compound	space group	theory	result
GeNb2Ta	I-4	r2SCAN meta-GGA	mean Bader charge on tantalum atoms 0.33 e; mean Bader charge on niobium atoms 0.56 e; mean Bader charge on germanium atoms -1.45 e
TlZnAlF6	Imma	r2SCAN meta-GGA	mean Bader charge on thallium atoms 0.92 e; mean Bader charge on zinc atoms 1.53 e; mean Bader charge on aluminum atoms 2.64 e; mean Bader charge on fluorine atoms -0.85 e
Ag5Ge2Sr	Immm	r2SCAN meta-GGA	mean Bader charge on strontium atoms 1.43 e; mean Bader charge on silver atoms -0.17 e; mean Bader charge on germanium atoms -0.30 e
ordered W0.5Mo0.5Ni3	Pmm2	r2SCAN meta-GGA	mean Bader charge on tungsten atoms 0.84 e; mean Bader charge on molybdenum atoms 0.80 e; mean Bader charge on nickel atoms -0.27 e